DFT results

Calculations on an ordered monolayer of the alkyne C20H38 (R-C≡CH → RCC* + ½ H2, R = octadecyl) on clean platinum (111) surface (coverage 4.28 molecules nm⁻², 2 per surface cell) with rev-vdW-DF2 (remark: not checked against measurements; includes a rearrangement of the surface) yield a reaction energy per molecule (from the uncoated surface and the gas, negative if favourable) of -2.73 eV and a reaction energy per area (from the uncoated surface and the gas, negative if favourable) of -11.7 eV/nm².
With BEEF-vdW on rev-vdW-DF2 geometries, we obtain for an ordered monolayer of the alcohol C18H38O (R-OH → RO* + ½ H2, R = octadecyl) on clean cobalt (0001) surface (coverage 4.76 molecules nm⁻², 1 per surface cell) (remark: not checked against measurements) a reaction energy per molecule (from the uncoated surface and the gas, negative if favourable) of -1.54 eV and a work function of the uncoated surface of 5.14 eV.
Calculations on an ordered monolayer of the carboxylic acid C19H38O2 (R-COOH → RCOO* + ½ H2, R = octadecyl) on bare Al(111) (3.63 molecules per nm², 1 per cell) with rev-vdW-DF2 (remark: not checked against measurements; a thicker slab binds a little more weakly) yield a reaction energy per molecule (from the uncoated surface and the gas, negative if favourable) of -3.19 eV and a reaction energy per area (from the uncoated surface and the gas, negative if favourable) of -11.6 eV/nm².
With BEEF-vdW on rev-vdW-DF2 geometries, we obtain for an ordered monolayer of the amine C12H27N (R-NH2 → RNH2*, R = dodecyl) on uncoated ZrN(100) substrate (coverage 3.18 molecules nm⁻², 1 per surface cell) (remark: not checked against measurements) a reaction energy per molecule (from the uncoated surface and the gas, negative if favourable) of -1.38 eV and a work function of the uncoated surface of 2.71 eV.